Calculated properties

ordered W₀.₅Mo₀.₅S₂ (space group #8)
functional: rev-vdW-DF2
formation energy: -1.0 eV per atom

HgCd₃S₂Se₂ (space group #160)
functional: DFT-r2SCAN
formation energy: -0.6 eV per atom

Co₂NiNb (space group #123)
functional: RPA@PBEsol
remark: doubtful: it includes the strain energy of another functional's geometry
formation energy: -0.1 eV per atom

C₆H₄F₄Br₂P₂ (space group #2)
functional: DFT (LDA)
formation energy: -0.5 eV per atom

Cr₈TiTaHf₂ (space group #115)
functional: AM05
formation energy: -0.1 eV per atom

Cd₂KCsAs₂ (space group #156)
functional: DFT (LDA)
remark: doubtful: it includes the strain energy of another functional's geometry
formation energy: -0.3 eV per atom

ordered Ta₀.₈Nb₀.₂C (space group #87)
functional: SevenNet-l3i5 (machine-learned potential)
formation energy: -0.6 eV per atom

NaTl₂SbO₄ (space group #82)
functional: DFT (LDA)
remark: doubtful: it includes the strain energy of another functional's geometry
formation energy: -1.3 eV per atom

Bi₈Te₃ (space group #166)
functional: PET-OMAD-S (machine-learned potential)
formation energy: -0.1 eV per atom

HfLa₂SrO₆ (space group #148)
functional: DFT-HSE06
remark: doubtful: it includes the strain energy of another functional's geometry
formation energy: -3.5 eV per atom

Re₄TaTi (space group #216)
functional: DFT-HSE06
remark: doubtful: it includes the strain energy of another functional's geometry
formation energy: -0.2 eV per atom

Al₂AgSe₄ (space group #111)
functional: MACE-MPA-0 (machine-learned potential)
formation energy: -0.6 eV per atom